When the reaction PH2C(CH3)3(g) → PHC(CH3)3* + H* (dissociative adsorption) at the two atoms of one dimer (bare Ge and bare Ge) on clean Ge(001)-2x1 (2.56 nm² surface cell) is calculated with r²SCAN+rVV10, the R(P-Ge) in the transition-state geometry, new bond is 2.34 angstrom, the R(H-Ge) in the transition-state geometry, new bond is 1.91 angstrom, the d(P–H) at the TS (bond cleaved) is 1.66 angstrom and the lower bound on the size of the imaginary frequency along the reaction coordinate at the TS is 779 cm^-1.